Calculated properties

compound; space group; system; theory; V/N [Å³ per atom]
NiCo₂Si₆; C2/m; Immm ordering; GFN1-xTB (tight binding); 14.0
Al2SeS; P-6m2; -0.8% biaxial strain in the (0001) plane; PET-OMat-S+D3(BJ) (machine-learned potential); 22.6
Ni₃CoO₄; P2/m; uniaxial strain ε = +1.5% along [100]; PET-OMat-S (machine-learned potential); 9.6
ilmenite SnCdO₃; -; uniaxial strain ε = +1.5% along [0001]; LDA; 12.8